Calculated properties

β-Si3N4 [P63/m], (0001) surface, 5.8 Å film by PW91 (remark: doubtful: it includes the strain energy of another functional's geometry) → surface energy 2.60 J/m^2; vs expt.: Si3N4 (phase not stated): mean surface energy = 1.8 J/m² (clean powder)
A15 Mo3Si [Pm-3n], W substituting for Mo, 4.17% W by PBEsol → unit-cell parameter a 4.866 Å, mean dopant–neighbour distance over the 14 closest atoms 2.828 Å, relative change in mean atomic volume 0.219 %
MoS2TaTe2 [P-6m2] by LDA (remark: doubtful) → D(E) averaged from about 0.4 eV below to about 0.4 eV above E_F 0.553 states/eV per atom
Mg2Zn3S5 [R3m] by PET-MAD-S 1.6 (machine-learned potential) → cell volume per atom 20.8 Å³ per atom
calcium nitride fluoride [R-3m], (11-20) surface, film thickness 3.5 Å by PBE+D3 → ionization energy 2.56 eV
Mo3Te3Tl [P6_3/m], (0001) surface, film thickness 4.6 Å by PBEsol → average distance from each atom to its closest neighbor 2.742 Å, height difference between the highest and lowest nuclei in the film 2.435 Å, shortest interatomic contact 2.569 Å
cesium hexachlororhenate [Fm-3m], point defect S_Cl, 1/24 substitution by LDA (remark: doubtful: the moment doesn't fit the electron count, so bands are partly filled on this k-mesh) → total spin magnetic moment of the cell 10.85 μ_B, max. atomic spin moment m_s 2.140 μ_B
zinc blende gallium nitride, point defect Ge_Ga, 1/27 substitution by AM05 (remark: doubtful: it includes the strain energy of another functional's geometry) → substitution energy 1.98 eV
Hf2Pt2S7Se, two-dimensional (2D) nanosheet by HSE06 (remark: doubtful) → ionization energy 6.57 eV
barium disulfide [Cmcm], (001) surface, film thickness 9.0 Å by PBEsol → average distance from each atom to its closest neighbor 2.456 Å, height difference between the highest and lowest nuclei in the film 5.974 Å, shortest interatomic contact 2.126 Å
NbSiC2 [P63mc], neutral C vacancy (4-fold site), 32-atom cell by r²SCAN → mean outward displacement of first-shell atoms from the defect site -0.014 Å, displacement d_max of the most displaced host atom 0.472 Å
KLaO6Ti2 [P4/mmm], point defect V_La^{×}, supercell of 40 atoms by PBE → mean outward displacement of first-shell atoms from the defect site 0.097 Å, displacement d_max of the most displaced host atom 0.121 Å